{"formula": "Rh₆IrAl", "sg": "P4/mmm", "xc": "r2SCAN meta-GGA", "interband ε2 (0.5 eV)": 139, "interband ε2 (0.75 eV)": 97, "interband ε2 (1 eV)": 87, "interband ε2 (1.25 eV)": 88, "interband ε2 (1.5 eV)": 65, "interband ε2 (2 eV)": 35}
{"formula": "Hf₃RhAu₂Al₃", "sg": "P-62m", "xc": "r2SCAN meta-GGA", "elastic constant (C11) [GPa]": 242, "elastic constant (C12) [GPa]": 105, "elastic constant (C13) [GPa]": 127, "elastic constant (C33) [GPa]": 233, "elastic constant (C44) [GPa]": 102}
{"formula": "K₂Y₄Cu₄Se₉", "sg": "C2/m", "xc": "HSE06 hybrid DFT", "calculated least direct gap [eV]": 1.80, "calculated band gap with spin-orbit coupling [eV]": 1.55}
{"formula": "Ca₂AuZn₅", "sg": "Cmcm", "xc": "r2SCAN meta-GGA", "plasma frequency [eV]": 4.34, "rms Fermi velocity [×10⁵ m/s]": 5.76, "resistivity times mean free path [×10⁻¹⁶ Ω m²]": 16.4, "lowest plasma frequency [eV]": 3.44, "highest plasma frequency [eV]": 4.74, "resistivity times mean free path along best axis [×10⁻¹⁶ Ω m²]": 14.0}